In31AlN32 (space group Pm-3m) | r2SCANh | mean atomic volume: 12.3 Å^3/atom
SiAs4Te8 (space group F-43m), (100) surface | r2SCAN+rVV10 | ionization potential (IP): 4.92 eV
Zr15N16 (space group P-1), interstitial He | DFT-r2SCAN | binding energy Eb of one inserted He atom: -0.67 eV | ΔV on adding one He atom: 1.5 Å³ | net cell magnetic moment change ΔM for one added He atom: 0.00 μB
B19 MoRh | DFT-r2SCAN | D_calc: 11.40 g/cm3 | energy relative to competing phases: 0 meV per atom | cohesive energy of the solid: 5.73 eV/atom | total density of states (TDOS) at EF: 0.74 per eV per atom
TbDy2Pd (space group Pnma), (010) surface | DFT-PBEsol | work function: 2.90 eV
ScMg2Ag (space group Cmcm) | DFT-r2SCAN | net spin moment: 0.00 Bohr magnetons per atom
Sr4TiN4 (space group P-1) | G0W0 from r2SCAN (with r2SCAN's spin-orbit coupling added) | calculated min. direct gap (G0W0, incl. SOC): 2.18 eV | calculated G0W0+SOC direct–fundamental gap difference: 0.20 eV
Pd3Se8 (space group R-3) | DFT-r2SCAN | net spin moment: 0.00 Bohr magnetons per atom
Hg8Cd3MoTe12(100) surface (space group P1) | r2SCAN+rVV10 | surface energy γ: 0.28 J/m²
GaSiO3 (space group P-31m) | the study of doping limits (r2SCAN, against HSE06's band edges) | n-type Fermi-level limit below EC: 1.81 eV | p-type pinning energy relative to the VBM: 0.71 eV
Ga8BiAs7(311) surface (space group F-43m) | r2SCAN+rVV10 | surface energy γ: 0.87 J/m²
Ga2Sb2Te5 (space group C2/m) | rev-vdW-DF2 | mean atomic volume: 29.8 Å^3/atom
AgCuHgGeTe4 (space group I-4) | DFT-HSE06 | formation enthalpy: -0.21 eV/atom
Rh6TlSb4 (space group P-6m2) | DFT-r2SCAN | B0: 152 GPa
Gd2MoO6(42-1) surface (space group C2/c), on: anion, u: Mo 0 | r2SCAN+U with 0 eV on Mo | H adsorption energy at an anion site: -0.76 eV
HoAgS2 (space group P3m1) | DFT-HSE06 (remark: 4f levels left out) | calculated band gap Eg: 3.08 eV